| Formula | Space group | Functional | Density of electronic states at εF [per eV per atom] |
|---|---|---|---|
| hexagonal Mo₂Zr | P6₃/mmc | DFT (r2SCAN) | 0.53 |
| hexagonal Mg₆Ca₂Ge₃ | P6̄2m | DFT (r2SCAN) | 0.28 |
| tetragonal Zn₂AgMo | P4/mmm | DFT (r2SCAN) | 0.30 |
| hexagonal SnRhMn | P6₃/mmc | DFT (r2SCAN) | 0.38 |